{"compound": "(-111) face of monoclinic-phase HfO2 hydroxylated to 2.3 terminal and 2.3 bridging OH nm⁻² with 2.3 coadsorbed H2O nm⁻²", "system": "reacted Hf(NEtMe)4 (turned into C12H33HfN4 (with H from the slab, on Hf and O)), coverage 0.76 × 10¹⁴ cm⁻²", "method": "r2SCAN on r2SCAN+rVV10 geometries", "remark": "other products may be lower", "shift of the vacuum level by the adsorbate (relative to the adsorbate-free surface) [eV]": -0.53}
{"compound": "clean (110)-oriented GaAs surface", "system": "intact adsorbed ZrCp(NMe2)3, coverage 0.74 × 10¹⁴ cm⁻²", "method": "r2SCAN on r2SCAN+rVV10 geometries", "shift of the vacuum level by the adsorbate (relative to the adsorbate-free surface) [eV]": -1.07}
{"compound": "hydroxyl-covered (0001) face of alpha-Al2O3 bearing 15.3 bridged OH groups per square nanometre", "system": "adsorbed product of the step O-AlMe2* → O-Al(CH2)* + CH4 (earlier: AlMe3 monomer binds at O-H and loses Me as CH4), coverage 0.73 × 10¹⁴ cm⁻²", "method": "r2SCAN on r2SCAN+rVV10 geometries", "remark": "the product may have lower forms", "shift of the vacuum level by the adsorbate (relative to the adsorbate-free surface) [eV]": 1.47}
{"compound": "α-cristobalite SiO2 (101) with silanol number αOH = 4.9 nm⁻² (single silanols)", "system": "intact adsorbed Mo(NMe2)4, coverage 0.61 × 10¹⁴ cm⁻²", "method": "r2SCAN on r2SCAN+rVV10 geometries", "shift of the vacuum level by the adsorbate (relative to the adsorbate-free surface) [eV]": -0.58}
{"compound": "clean (11-20) surface of the 4H polytype of SiC", "system": "reacted SiH2Cl2 (split into ClH2Si (on C and Si) and Cl (on Si)), coverage 0.93 × 10¹⁴ cm⁻²", "method": "r2SCAN on r2SCAN+rVV10 geometries", "remark": "other products may be lower", "shift of the vacuum level by the adsorbate (relative to the adsorbate-free surface) [eV]": -0.42}
{"compound": "Cl-covered Si(100)-p(2×1) with all dimers doubly occupied (one Cl per dimer Si)", "system": "reacted AlHMe2 (split into CH4AlCl (with Cl from the slab, on Cl) and CH3 (on Si)), coverage 0.85 × 10¹⁴ cm⁻²", "method": "r2SCAN on r2SCAN+rVV10 geometries", "remark": "other products may be lower", "shift of the vacuum level by the adsorbate (relative to the adsorbate-free surface) [eV]": 0.30}